Simulation summary

Task: estimate the r2SCAN result for a neutral yttrium vacancy (V_{Y}) (site 2 of 3) in La2Y3LuO9 (No. 156) (45 atoms/cell).
Answer: net spin moment of the cell 3 μB and largest spin moment on one atom 0.346 μB

Task: estimate the PBEsol result for an yttrium dopant on a gadolinium site (Y_{Gd}) in Mg3Gd (No. 225) (1 of 8 replaced) (remark: not the ground state).
Answer: density of states within about 0.4 eV of the Fermi level 1.282 states/eV per atom, spin polarisation near the Fermi level -61.79 %, net spin moment of the cell 50.08 μB and largest spin moment on one atom 7.092 μB

Q: What does LDA give for a neutral Al vacancy (site 2 of 2) in Sc5Al3N8 (P4mm) (32-atom cell)?
A: The largest spin moment on one atom is 0.135 μB.

Q: What does r2SCAN give for a phosphorus dopant on an antimony site (P_{Sb}) (site 1 of 3) in Ca2TiPd3Sb4 (No. 21) (1 of 12 replaced)?
A: The density of states within about 0.4 eV of the Fermi level is 0.392 states/eV per atom and the spin polarisation near the Fermi level is 20.64 %.